r²SCAN gives CaFeCo$_{2}$B$_{2}$ (Cmmm, no. 65) a mass per unit volume of 5.89 g/cm3, a decomposition energy ΔE$_{d}$ (compound minus competing phases) of 134 meV per atom, a cohesion energy of 4.93 eV atom⁻¹ and a total DOS at the Fermi energy of 0.37 per eV per atom.